DFT results

Task: estimate the RPBE on rescaled PBEsol geometries result for S atom adsorption on the (111) surface of cubic Cu (space group Fm3̄m) (unreconstructed vicinal (332), close-packed B-type steps (triangular microfacet), terrace width 11.7 Å, one S per 7.6 Å of step length, S at a step site bound to 2 step-edge, 1 step-foot and 2 terrace Cu) (remark: not checked against measurements).
Answer: E − E(most stable terrace site) -0.14 eV